formula  space group  theory  result
FeY2C2  #12  r2SCAN+rVV10  net moment 0.0 μB/atom
Zn3Rh2Ba  #191  r2SCAN+rVV10  shear modulus 37 GPa; Young's modulus 99 GPa